Computed values

Compound; Symmetry; System; Functional; Remark; Result
β-Ga2O3; -; oxygen–gallium divacancy (V_O–V_Ga), most stable geometry for each charge state; HSE06; "the supercell may bias an open shell's anisotropy; not checked against measurements"; "(0/-1) charge transition level above the VBM at -1.5% hydrostatic volume change 1.919 eV; (0/-1) charge transition level above the VBM at +1.5% hydrostatic volume change 1.831 eV; thermodynamic transition level ε(0/-1) relative to the valence band maximum under -2% biaxial strain in the (001) plane 1.827 eV; thermodynamic transition level ε(0/-1) relative to the valence band maximum under +2% biaxial strain in the (001) plane 1.748 eV; Fermi level above E_V at which the stable charge state changes between 0 and -1, at -1% strain under uniaxial stress along [100] 1.936 eV; Fermi level above E_V at which the stable charge state changes between 0 and -1, at +1% strain under uniaxial stress along [100] 1.810 eV"
diamond cubic Si; -; pair made of a Na interstitial defect and Zn on a lattice site (Na_i–Zn_Si), most stable geometry for each charge state; HSE06; -; "(0/-1) charge transition level above the VBM at -1.5% hydrostatic volume change 0.292 eV; (0/-1) charge transition level above the VBM at +1.5% hydrostatic volume change 0.315 eV; thermodynamic transition level 0/-1 above the valence band edge for -2% biaxial strain on (001), in the most stable defect orientation 0.249 eV; thermodynamic transition level 0/-1 above the valence band edge for +2% biaxial strain on (001), in the most stable defect orientation 0.197 eV; ε(0/-1) − E_VBM for the lowest-energy orientation under [110] uniaxial stress at -1% strain 0.261 eV; ε(0/-1) − E_VBM for the lowest-energy orientation under [110] uniaxial stress at +1% strain 0.288 eV"
InGaZnO4; P2/m; Li on Zn's site next to interstitial F, with its cations ordered, in its lowest form at each charge; HSE06; "the pair may not be bound; the supercell may bias an open shell's anisotropy; not checked against measurements"; "(-1/-2) charge transition level above the VBM at -1.5% hydrostatic volume change 1.504 eV; (-1/-2) charge transition level above the VBM at +1.5% hydrostatic volume change 1.552 eV; thermodynamic transition level ε(-1/-2) relative to the valence band maximum under -2% biaxial strain in the (001) plane 1.562 eV; thermodynamic transition level ε(-1/-2) relative to the valence band maximum under +2% biaxial strain in the (001) plane 1.428 eV; Fermi level above E_V at which the stable charge state changes between -1 and -2, at -1% strain under uniaxial stress along [100] 1.527 eV; Fermi level above E_V at which the stable charge state changes between -1 and -2, at +1% strain under uniaxial stress along [100] 1.536 eV"
zinc-blende GaAs; F-43m; F on As's site, in its lowest form at each charge; HSE06; -; "(+2/0) charge transition level above the VBM at -1.5% hydrostatic volume change 0.492 eV; (+2/0) charge transition level above the VBM at +1.5% hydrostatic volume change 0.641 eV; thermodynamic transition level +2/0 above the valence band edge for -2% biaxial strain on (001), in the most stable defect orientation 0.267 eV; thermodynamic transition level +2/0 above the valence band edge for +2% biaxial strain on (001), in the most stable defect orientation 0.501 eV; ε(+2/0) − E_VBM for the lowest-energy orientation under [110] uniaxial stress at -1% strain 0.464 eV; ε(+2/0) − E_VBM for the lowest-energy orientation under [110] uniaxial stress at +1% strain 0.557 eV"
quartz (SiO2); P3221, trigonal; pair made of a F interstitial defect and O-site N (F_i–N_O), most stable geometry for each charge state; HSE06; "the supercell may bias an open shell's anisotropy; it may have changed its form; not checked against measurements"; "(0/-1) charge transition level above the VBM at -1.5% hydrostatic volume change 4.492 eV; thermodynamic transition level ε(0/-1) relative to the valence band maximum under -2% biaxial strain in the (001) plane 4.595 eV"
corundum (Al2O3); -; Al-site Zr (Zr_Al), most stable geometry for each charge state; HSE06; "the supercell may bias an open shell's anisotropy; not checked against measurements"; "(+1/0) charge transition level above the VBM at -1.5% hydrostatic volume change 6.191 eV; (+1/0) charge transition level above the VBM at +1.5% hydrostatic volume change 6.113 eV; thermodynamic transition level ε(+1/0) relative to the valence band maximum under -2% biaxial strain in the (001) plane 6.176 eV; thermodynamic transition level ε(+1/0) relative to the valence band maximum under +2% biaxial strain in the (001) plane 5.890 eV; ε(+1/0) − E_VBM for the lowest-energy orientation under [100] uniaxial stress at -1% strain 6.147 eV; ε(+1/0) − E_VBM for the lowest-energy orientation under [100] uniaxial stress at +1% strain 6.099 eV"
MgO; Fm-3m, cubic; pair made of Mg-site B and Mg-site B (B_Mg–B_Mg), most stable geometry for each charge state; HSE06; "the supercell may bias an open shell's anisotropy; not checked against measurements"; "(0/-1) charge transition level above the VBM at -1.5% hydrostatic volume change 6.421 eV; (0/-1) charge transition level above the VBM at +1.5% hydrostatic volume change 6.177 eV; thermodynamic transition level 0/-1 above the valence band edge for -2% biaxial strain on (001), in the most stable defect orientation 6.082 eV; thermodynamic transition level 0/-1 above the valence band edge for +2% biaxial strain on (001), in the most stable defect orientation 5.878 eV; ε(0/-1) − E_VBM for the lowest-energy orientation under [110] uniaxial stress at -1% strain 6.232 eV; ε(0/-1) − E_VBM for the lowest-energy orientation under [110] uniaxial stress at +1% strain 6.243 eV"
zircon (ZrSiO4); -; pair made of a H interstitial defect and a H interstitial defect (H_i–H_i), most stable geometry for each charge state; HSE06; "the pair may not be bound; not checked against measurements"; "(0/-2) charge transition level above the VBM at -1.5% hydrostatic volume change 5.656 eV; (0/-2) charge transition level above the VBM at +1.5% hydrostatic volume change 5.583 eV; thermodynamic transition level ε(0/-2) relative to the valence band maximum under -2% biaxial strain in the (001) plane 5.589 eV; thermodynamic transition level ε(0/-2) relative to the valence band maximum under +2% biaxial strain in the (001) plane 5.609 eV; ε(0/-2) − E_VBM for the lowest-energy orientation under [100] uniaxial stress at -1% strain 5.604 eV; ε(0/-2) − E_VBM for the lowest-energy orientation under [100] uniaxial stress at +1% strain 5.611 eV"
beta-Si3N4; -; Si-site Zr (Zr_Si), most stable geometry for each charge state; HSE06; "the supercell may bias an open shell's anisotropy; not checked against measurements"; "(0/-1) charge transition level above the VBM at -1.5% hydrostatic volume change 4.524 eV; (0/-1) charge transition level above the VBM at +1.5% hydrostatic volume change 4.442 eV; thermodynamic transition level ε(0/-1) relative to the valence band maximum under -2% biaxial strain in the (001) plane 4.551 eV; thermodynamic transition level ε(0/-1) relative to the valence band maximum under +2% biaxial strain in the (001) plane 4.463 eV; ε(0/-1) − E_VBM for the lowest-energy orientation under [100] uniaxial stress at -1% strain 4.468 eV; ε(0/-1) − E_VBM for the lowest-energy orientation under [100] uniaxial stress at +1% strain 4.449 eV"
wurtzite AlN; -; pair made of a H interstitial defect and Al-site Ti (H_i–Ti_Al), most stable geometry for each charge state; HSE06; not checked against measurements; "(0/-1) charge transition level above the VBM at -1.5% hydrostatic volume change 4.199 eV; (0/-1) charge transition level above the VBM at +1.5% hydrostatic volume change 4.082 eV; thermodynamic transition level ε(0/-1) relative to the valence band maximum under -2% biaxial strain in the (001) plane 4.457 eV; thermodynamic transition level ε(0/-1) relative to the valence band maximum under +2% biaxial strain in the (001) plane 3.804 eV; ε(0/-1) − E_VBM for the lowest-energy orientation under [100] uniaxial stress at -1% strain 4.211 eV; ε(0/-1) − E_VBM for the lowest-energy orientation under [100] uniaxial stress at +1% strain 4.082 eV"
monoclinic ZrO2; -; Zr-site Tc (Tc_Zr), most stable geometry for each charge state; HSE06; "the supercell may bias an open shell's anisotropy; not checked against measurements"; "(0/-1) charge transition level above the VBM at -1.5% hydrostatic volume change 3.953 eV; (0/-1) charge transition level above the VBM at +1.5% hydrostatic volume change 3.880 eV; thermodynamic transition level ε(0/-1) relative to the valence band maximum under -2% biaxial strain in the (001) plane 4.108 eV; thermodynamic transition level ε(0/-1) relative to the valence band maximum under +2% biaxial strain in the (001) plane 3.766 eV; Fermi level above E_V at which the stable charge state changes between 0 and -1, at -1% strain under uniaxial stress along [100] 3.958 eV; Fermi level above E_V at which the stable charge state changes between 0 and -1, at +1% strain under uniaxial stress along [100] 3.857 eV"
4H-SiC; -; Si-site Be (Be_Si), most stable geometry for each charge state; HSE06; "the spin is unsure; not checked against measurements"; "(0/-1) charge transition level above the VBM at -1.5% hydrostatic volume change 0.437 eV; (0/-1) charge transition level above the VBM at +1.5% hydrostatic volume change 0.421 eV; thermodynamic transition level ε(0/-1) relative to the valence band maximum under -2% biaxial strain in the (001) plane 0.473 eV; thermodynamic transition level ε(0/-1) relative to the valence band maximum under +2% biaxial strain in the (001) plane 0.299 eV; ε(0/-1) − E_VBM for the lowest-energy orientation under [100] uniaxial stress at -1% strain 0.381 eV; ε(0/-1) − E_VBM for the lowest-energy orientation under [100] uniaxial stress at +1% strain 0.376 eV"
monoclinic HfO2; -; oxygen divacancy (V_O–V_O), most stable geometry for each charge state; HSE06; "the supercell may bias an open shell's anisotropy; its two charges lie on unlike sites or axes; not checked against measurements"; "(0/-1) charge transition level above the VBM at -1.5% hydrostatic volume change 4.923 eV; (0/-1) charge transition level above the VBM at +1.5% hydrostatic volume change 4.923 eV; thermodynamic transition level ε(0/-1) relative to the valence band maximum under -2% biaxial strain in the (001) plane 5.019 eV; thermodynamic transition level ε(0/-1) relative to the valence band maximum under +2% biaxial strain in the (001) plane 4.895 eV; Fermi level above E_V at which the stable charge state changes between 0 and -1, at -1% strain under uniaxial stress along [100] 4.972 eV; Fermi level above E_V at which the stable charge state changes between 0 and -1, at +1% strain under uniaxial stress along [100] 4.856 eV"
zircon-type HfSiO4; -; Hf-site Sn (Sn_Hf), most stable geometry for each charge state; HSE06; not checked against measurements; "(0/-2) charge transition level above the VBM at -1.5% hydrostatic volume change 5.324 eV; (0/-2) charge transition level above the VBM at +1.5% hydrostatic volume change 4.884 eV; thermodynamic transition level ε(0/-2) relative to the valence band maximum under -2% biaxial strain in the (001) plane 5.527 eV; thermodynamic transition level ε(0/-2) relative to the valence band maximum under +2% biaxial strain in the (001) plane 4.710 eV; ε(0/-2) − E_VBM for the lowest-energy orientation under [100] uniaxial stress at -1% strain 5.201 eV; ε(0/-2) − E_VBM for the lowest-energy orientation under [100] uniaxial stress at +1% strain 5.008 eV"
C; Fd-3m, cubic; Sc on a lattice site (Sc_C), most stable geometry for each charge state; HSE06; the spin is unsure; "(+1/0) charge transition level above the VBM at -1.5% hydrostatic volume change 0.794 eV; (+1/0) charge transition level above the VBM at +1.5% hydrostatic volume change 0.773 eV; thermodynamic transition level +1/0 above the valence band edge for -2% biaxial strain on (001), in the most stable defect orientation 0.685 eV; thermodynamic transition level +1/0 above the valence band edge for +2% biaxial strain on (001), in the most stable defect orientation 0.518 eV; ε(+1/0) − E_VBM for the lowest-energy orientation under [110] uniaxial stress at -1% strain 0.738 eV; ε(+1/0) − E_VBM for the lowest-energy orientation under [110] uniaxial stress at +1% strain 0.723 eV"
wurtzite ZnO; -; N interstitial defect (N_i), most stable geometry for each charge state; HSE06; not checked against measurements; "(+1/0) charge transition level above the VBM at -1.5% hydrostatic volume change 1.975 eV; (+1/0) charge transition level above the VBM at +1.5% hydrostatic volume change 2.057 eV; thermodynamic transition level ε(+1/0) relative to the valence band maximum under -2% biaxial strain in the (001) plane 1.959 eV; thermodynamic transition level ε(+1/0) relative to the valence band maximum under +2% biaxial strain in the (001) plane 2.086 eV; ε(+1/0) − E_VBM for the lowest-energy orientation under [100] uniaxial stress at -1% strain 1.985 eV; ε(+1/0) − E_VBM for the lowest-energy orientation under [100] uniaxial stress at +1% strain 2.006 eV"
hexagonal GaN; -; Ga-site Rh (Rh_Ga), most stable geometry for each charge state; HSE06; not checked against measurements; "(0/-1) charge transition level above the VBM at -1.5% hydrostatic volume change 2.111 eV; (0/-1) charge transition level above the VBM at +1.5% hydrostatic volume change 2.024 eV; thermodynamic transition level ε(0/-1) relative to the valence band maximum under -2% biaxial strain in the (001) plane 1.926 eV; thermodynamic transition level ε(0/-1) relative to the valence band maximum under +2% biaxial strain in the (001) plane 2.049 eV; ε(0/-1) − E_VBM for the lowest-energy orientation under [100] uniaxial stress at -1% strain 2.011 eV; ε(0/-1) − E_VBM for the lowest-energy orientation under [100] uniaxial stress at +1% strain 2.056 eV"
ZrHfO4; Pc, monoclinic; pair made of Hf-site Si and O-site F (Si_Hf–F_O), atomically ordered alloy, global-minimum geometry for each charge state q; HSE06; "its two charges lie on unlike sites or axes; not checked against measurements"; "(+1/-1) charge transition level above the VBM at -1.5% hydrostatic volume change 5.064 eV; (+1/-1) charge transition level above the VBM at +1.5% hydrostatic volume change 5.016 eV; thermodynamic transition level ε(+1/-1) relative to the valence band maximum under -2% biaxial strain in the (001) plane 5.158 eV; thermodynamic transition level ε(+1/-1) relative to the valence band maximum under +2% biaxial strain in the (001) plane 4.908 eV; Fermi level above E_V at which the stable charge state changes between +1 and -1, at -1% strain under uniaxial stress along [100] 5.026 eV; Fermi level above E_V at which the stable charge state changes between +1 and -1, at +1% strain under uniaxial stress along [100] 5.044 eV"
rutile GeO2; -; Ge-site Ni (Ni_Ge), most stable geometry for each charge state; HSE06; "the supercell may bias an open shell's anisotropy; not checked against measurements"; "(0/-1) charge transition level above the VBM at -1.5% hydrostatic volume change 1.298 eV; (0/-1) charge transition level above the VBM at +1.5% hydrostatic volume change 1.087 eV; thermodynamic transition level ε(0/-1) relative to the valence band maximum under -2% biaxial strain in the (001) plane 1.483 eV; thermodynamic transition level ε(0/-1) relative to the valence band maximum under +2% biaxial strain in the (001) plane 0.934 eV; Fermi level above E_V at which the stable charge state changes between 0 and -1, at -1% strain under uniaxial stress along [100] 1.235 eV; Fermi level above E_V at which the stable charge state changes between 0 and -1, at +1% strain under uniaxial stress along [100] 1.159 eV"